First-principles data

Ti diffusion along the coincidence interface of Mo(110) with Ti-terminated TiN(111), matched at 14:13 surface cells, rotated by 0.8°, TiN strained by 0.2% and -2.7%; DFT (PBEsol) (remark: the same calculation in r2SCAN missed its lab check; an idealized interface); E$_{m}$ of the substitutional Ti–Mo vacancy pair along [$\bar{1}$11] 1.39 eV; E$_{m}$ of the substitutional Ti–Mo vacancy pair along [1$\bar{1}$2] 1.39 eV
Ti diffusion along the Σ3 (110) twist grain boundary in bcc Mo; DFT (r2SCAN) (remark: this method missed its lab check); E$_{m}$ of the substitutional Ti–Mo vacancy pair along [1$\bar{1}$2] 1.33 eV; E$_{m}$ of the substitutional Ti–Mo vacancy pair along [1$\bar{1}$$\bar{1}$] 1.04 eV